Zn₄PdY (F4̄3m, no. 216) / r2SCAN / plasma energy: 3.83 eV / root mean square (RMS) electron velocity on the Fermi surface: 3.64 ×10⁵ m/s / bulk resistivity × electron mean free path: 13.4 ×10⁻¹⁶ Ω m²
GaZnHfSc (P4mm, no. 99) / r2SCAN / plasma energy: 2.37 eV / root mean square (RMS) electron velocity on the Fermi surface: 3.93 ×10⁵ m/s / bulk resistivity × electron mean free path: 39.7 ×10⁻¹⁶ Ω m² / smallest intraband plasma frequency: 2.05 eV / largest principal value of ωp: 2.51 eV / resistivity–mean free path product along the best axis: 35.7 ×10⁻¹⁶ Ω m²
HgSr (Pm3̄m, no. 221) / r2SCAN / plasma energy: 5.51 eV / root mean square (RMS) electron velocity on the Fermi surface: 7.61 ×10⁵ m/s / bulk resistivity × electron mean free path: 13.5 ×10⁻¹⁶ Ω m²
BiRh₈Y₃ (R3m, no. 160) / r2SCAN / plasma energy: 3.13 eV / root mean square (RMS) electron velocity on the Fermi surface: 3.76 ×10⁵ m/s / bulk resistivity × electron mean free path: 19.5 ×10⁻¹⁶ Ω m² / smallest intraband plasma frequency: 3.08 eV / largest principal value of ωp: 3.15 eV / resistivity–mean free path product along the best axis: 18.9 ×10⁻¹⁶ Ω m²
HfTa6Sn6 (P6/mmm) / r2SCAN / plasma energy: 2.83 eV / root mean square (RMS) electron velocity on the Fermi surface: 3.91 ×10⁵ m/s / bulk resistivity × electron mean free path: 26.5 ×10⁻¹⁶ Ω m² / smallest intraband plasma frequency: 2.45 eV / largest principal value of ωp: 3.00 eV / resistivity–mean free path product along the best axis: 23.9 ×10⁻¹⁶ Ω m²
Pd₆ScSb₂ (C2/m, no. 12) / r2SCAN / plasma energy: 4.02 eV / root mean square (RMS) electron velocity on the Fermi surface: 5.08 ×10⁵ m/s / bulk resistivity × electron mean free path: 16.1 ×10⁻¹⁶ Ω m² / smallest intraband plasma frequency: 3.73 eV / largest principal value of ωp: 4.52 eV / resistivity–mean free path product along the best axis: 12.6 ×10⁻¹⁶ Ω m²
Bi₂Cu₂CeLaSb₂ (P4mm, no. 99) / r2SCAN+rVV10 / plasma energy: 3.80 eV / root mean square (RMS) electron velocity on the Fermi surface: 5.98 ×10⁵ m/s / bulk resistivity × electron mean free path: 24.6 ×10⁻¹⁶ Ω m² / smallest intraband plasma frequency: 1.77 eV / largest principal value of ωp: 4.48 eV / resistivity–mean free path product along the best axis: 19.0 ×10⁻¹⁶ Ω m²
Sn₄InAg₃Ca₂ (P4̄m2, no. 115) / r2SCAN / plasma energy: 4.28 eV / root mean square (RMS) electron velocity on the Fermi surface: 8.83 ×10⁵ m/s / bulk resistivity × electron mean free path: 25.7 ×10⁻¹⁶ Ω m² / smallest intraband plasma frequency: 1.57 eV / largest principal value of ωp: 5.12 eV / resistivity–mean free path product along the best axis: 18.2 ×10⁻¹⁶ Ω m²
SnZn₂AuCa (I4mm, no. 107) / r2SCAN / plasma energy: 5.82 eV / root mean square (RMS) electron velocity on the Fermi surface: 8.54 ×10⁵ m/s / bulk resistivity × electron mean free path: 13.0 ×10⁻¹⁶ Ω m² / smallest intraband plasma frequency: 5.43 eV / largest principal value of ωp: 6.54 eV / resistivity–mean free path product along the best axis: 12.0 ×10⁻¹⁶ Ω m²
AlFe₂B₂ (P4/mbm, no. 127) / r2SCAN / plasma energy: 2.54 eV / root mean square (RMS) electron velocity on the Fermi surface: 4.59 ×10⁵ m/s / bulk resistivity × electron mean free path: 36.7 ×10⁻¹⁶ Ω m² / smallest intraband plasma frequency: 2.28 eV / largest principal value of ωp: 2.99 eV / resistivity–mean free path product along the best axis: 28.9 ×10⁻¹⁶ Ω m²
Cu₄Y₃Ge₄ (Immm, no. 71) / r2SCAN / plasma energy: 3.60 eV / root mean square (RMS) electron velocity on the Fermi surface: 4.78 ×10⁵ m/s / bulk resistivity × electron mean free path: 19.5 ×10⁻¹⁶ Ω m² / smallest intraband plasma frequency: 2.86 eV / largest principal value of ωp: 3.93 eV / resistivity–mean free path product along the best axis: 16.7 ×10⁻¹⁶ Ω m²
Pt₂MgBa₂ (Ibam, no. 72) / r2SCAN / plasma energy: 2.57 eV / root mean square (RMS) electron velocity on the Fermi surface: 4.06 ×10⁵ m/s / bulk resistivity × electron mean free path: 32.9 ×10⁻¹⁶ Ω m² / smallest intraband plasma frequency: 1.55 eV / largest principal value of ωp: 3.16 eV / resistivity–mean free path product along the best axis: 23.4 ×10⁻¹⁶ Ω m²
PdRhAs (F4̄3m, no. 216) / r2SCAN / plasma energy: 5.10 eV / root mean square (RMS) electron velocity on the Fermi surface: 5.06 ×10⁵ m/s / bulk resistivity × electron mean free path: 11.8 ×10⁻¹⁶ Ω m²
Ga₂Zn₈Pt (C2/m, no. 12) / r2SCAN / plasma energy: 5.99 eV / root mean square (RMS) electron velocity on the Fermi surface: 9.44 ×10⁵ m/s / bulk resistivity × electron mean free path: 13.8 ×10⁻¹⁶ Ω m² / smallest intraband plasma frequency: 4.70 eV / largest principal value of ωp: 7.62 eV / resistivity–mean free path product along the best axis: 9.08 ×10⁻¹⁶ Ω m²
YNb4S8 (P63/mmc) / r2SCAN / plasma energy: 1.62 eV / root mean square (RMS) electron velocity on the Fermi surface: 2.55 ×10⁵ m/s / bulk resistivity × electron mean free path: 51.4 ×10⁻¹⁶ Ω m² / smallest intraband plasma frequency: 0.96 eV / largest principal value of ωp: 1.86 eV / resistivity–mean free path product along the best axis: 38.5 ×10⁻¹⁶ Ω m²
CaLaPdSi2 (C2/m) / r2SCAN / plasma energy: 2.65 eV / root mean square (RMS) electron velocity on the Fermi surface: 3.60 ×10⁵ m/s / bulk resistivity × electron mean free path: 27.2 ×10⁻¹⁶ Ω m² / smallest intraband plasma frequency: 2.06 eV / largest principal value of ωp: 3.23 eV / resistivity–mean free path product along the best axis: 19.8 ×10⁻¹⁶ Ω m²